DFT results

Cu2MgTiO4 (space group C2/m) was studied in r2SCAN, where its net spin moment equals 0.00 μB/atom.
Be3Ir (space group No. 223) was studied in PBE, where its mass per unit volume equals 9.14 g/cm³, its E_hull (compound itself excluded from the hull) equals 190 meV/atom, its crystal binding energy relative to isolated atoms equals 4.89 eV atom⁻¹ and its DOS at the Fermi level equals 0.44 per eV per atom.